First-principles data

LiPtGa2 (space group Fm-3m) by TASK (remark: not checked against measurements) => ρ₀λ product (constant mean free path approximation) 10.5 ×10⁻¹⁶ Ω m²
ScRh3 (space group Pm-3m), r2SCAN structure by r2SCAN meta-GGA => ρ₀λ product (constant mean free path approximation) 7.47 ×10⁻¹⁶ Ω m²
CsCl-type LuPd (space group Pm-3m), r2SCAN structure by HSE06 hybrid DFT => ρ₀λ product (constant mean free path approximation) 8.40 ×10⁻¹⁶ Ω m²
Li2AuGe (space group F-43m), r2SCAN-optimized geometry by LAK => ρ₀λ product (constant mean free path approximation) 11.0 ×10⁻¹⁶ Ω m²
Lu2Zn17 (space group R-3m), r2SCAN-optimized geometry by GGA-PBEsol => ρλ along the a axis at constant λ 19.2 ×10⁻¹⁶ Ω m², resistivity–mean free path product for transport along c, constant-λ approximation 17.8 ×10⁻¹⁶ Ω m², ρ0λ from the directionally averaged conductivity in the constant-mean-free-path approximation 18.7 ×10⁻¹⁶ Ω m²
SrPtIn4 (space group Cmcm), r2SCAN structure, axes a < c < b by LAK => ρλ along the a axis at constant λ 13.7 ×10⁻¹⁶ Ω m², (ρ₀λ)_b, constant mean free path 27.1 ×10⁻¹⁶ Ω m², resistivity–mean free path product for transport along c, constant-λ approximation 18.8 ×10⁻¹⁶ Ω m², ρ0λ from the directionally averaged conductivity in the constant-mean-free-path approximation 18.4 ×10⁻¹⁶ Ω m²
beta-zirconium monosilicide by HSE06 hybrid DFT (remark: not checked against measurements) => ρλ along the a axis at constant λ 26.7 ×10⁻¹⁶ Ω m², (ρ₀λ)_b, constant mean free path 24.2 ×10⁻¹⁶ Ω m², resistivity–mean free path product for transport along c, constant-λ approximation 21.3 ×10⁻¹⁶ Ω m², directionally averaged resistivity–mean free path product, constant-λ approximation 23.9 ×10⁻¹⁶ Ω m²
Heusler LuCu2In by HSE06 hybrid DFT (remark: not checked against measurements) => ρ₀λ product (constant mean free path approximation) 15.3 ×10⁻¹⁶ Ω m²
D022 Al3Ta (space group I4/mmm), r2SCAN structure by r2SCAN meta-GGA => ρλ along the a axis at constant λ 65.5 ×10⁻¹⁶ Ω m², resistivity–mean free path product for transport along c, constant-λ approximation 48.5 ×10⁻¹⁶ Ω m², ρ0λ from the directionally averaged conductivity in the constant-mean-free-path approximation 58.7 ×10⁻¹⁶ Ω m²
CsCl-type RuGa by LAK (remark: not checked against measurements) => ρ₀λ product (constant mean free path approximation) 5.86 ×10⁻¹⁶ Ω m²
RhGa3 (space group P4_2/mnm), r2SCAN-optimized geometry by LAK => ρλ along the a axis at constant λ 83.9 ×10⁻¹⁶ Ω m², resistivity–mean free path product for transport along c, constant-λ approximation 44.8 ×10⁻¹⁶ Ω m², ρ0λ from the directionally averaged conductivity in the constant-mean-free-path approximation 65.0 ×10⁻¹⁶ Ω m²
Ni2Zn3Si (space group Fd-3m), r2SCAN-optimized geometry by LAK => ρ₀λ product (constant mean free path approximation) 13.0 ×10⁻¹⁶ Ω m²
Zr2NiP2 (space group P6_3/mmc), r2SCAN-optimized geometry by GGA-PBEsol => ρλ along the a axis at constant λ 43.4 ×10⁻¹⁶ Ω m², resistivity–mean free path product for transport along c, constant-λ approximation 44.8 ×10⁻¹⁶ Ω m², ρ0λ from the directionally averaged conductivity in the constant-mean-free-path approximation 43.8 ×10⁻¹⁶ Ω m²
RhIn3 (space group P42/mnm), r2SCAN structure by HSE06 hybrid DFT => ρλ along the a axis at constant λ 47.6 ×10⁻¹⁶ Ω m², resistivity–mean free path product for transport along c, constant-λ approximation 34.5 ×10⁻¹⁶ Ω m², ρ0λ from the directionally averaged conductivity in the constant-mean-free-path approximation 42.2 ×10⁻¹⁶ Ω m²
D019 MoRh3 (space group P63/mmc) by HSE06 hybrid DFT (remark: not checked against measurements; this method has a lower state, which isn't used) => ρλ along the a axis at constant λ 10.6 ×10⁻¹⁶ Ω m², resistivity–mean free path product for transport along c, constant-λ approximation 7.74 ×10⁻¹⁶ Ω m², directionally averaged resistivity–mean free path product, constant-λ approximation 9.45 ×10⁻¹⁶ Ω m²
Au2Be (space group I4/mmm) by TASK (remark: not checked against measurements) => ρλ along the a axis at constant λ 8.97 ×10⁻¹⁶ Ω m², resistivity–mean free path product for transport along c, constant-λ approximation 8.78 ×10⁻¹⁶ Ω m², directionally averaged resistivity–mean free path product, constant-λ approximation 8.90 ×10⁻¹⁶ Ω m²
LaNiGa2 (space group Cmmm), r²SCAN geometry, a < c < b setting by r2SCAN meta-GGA => ρλ along the a axis at constant λ 11.2 ×10⁻¹⁶ Ω m², (ρ₀λ)_b, constant mean free path 50.5 ×10⁻¹⁶ Ω m², resistivity–mean free path product for transport along c, constant-λ approximation 9.63 ×10⁻¹⁶ Ω m², ρ0λ from the directionally averaged conductivity in the constant-mean-free-path approximation 14.1 ×10⁻¹⁶ Ω m²
Cu3Au-type HfRh3 by HSE06 hybrid DFT (remark: not checked against measurements) => ρ₀λ product (constant mean free path approximation) 8.06 ×10⁻¹⁶ Ω m²
LuRu (space group Pm-3m), r2SCAN-optimized geometry by GGA-PBEsol => ρ₀λ product (constant mean free path approximation) 6.60 ×10⁻¹⁶ Ω m²
germanium triphosphide (space group R-3m), r2SCAN-optimized geometry by LAK => ρλ along the a axis at constant λ 27.5 ×10⁻¹⁶ Ω m², resistivity–mean free path product for transport along c, constant-λ approximation 16.5 ×10⁻¹⁶ Ω m², ρ0λ from the directionally averaged conductivity in the constant-mean-free-path approximation 22.5 ×10⁻¹⁶ Ω m²
Mo3S3Br (space group R-3), r2SCAN structure by r2SCAN+SOC => ρλ along the a axis at constant λ 38.4 ×10⁻¹⁶ Ω m², resistivity–mean free path product for transport along c, constant-λ approximation 44.6 ×10⁻¹⁶ Ω m², ρ0λ from the directionally averaged conductivity in the constant-mean-free-path approximation 40.2 ×10⁻¹⁶ Ω m²
CaPtSi (space group P2_13), r2SCAN-optimized geometry by r2SCAN meta-GGA => ρ₀λ product (constant mean free path approximation) 37.3 ×10⁻¹⁶ Ω m²
ordered Mg0.5Cd0.5Ag (space group Fm-3m), r2SCAN-optimized geometry by r2SCAN+SOC => ρ₀λ product (constant mean free path approximation) 9.40 ×10⁻¹⁶ Ω m²
W2CoB2 (space group Immm) by HSE06 hybrid DFT (remark: not checked against measurements; this method has a lower state, which isn't used) => ρλ along the a axis at constant λ 11.4 ×10⁻¹⁶ Ω m², (ρ₀λ)_b, constant mean free path 7.42 ×10⁻¹⁶ Ω m², resistivity–mean free path product for transport along c, constant-λ approximation 14.6 ×10⁻¹⁶ Ω m², directionally averaged resistivity–mean free path product, constant-λ approximation 10.3 ×10⁻¹⁶ Ω m²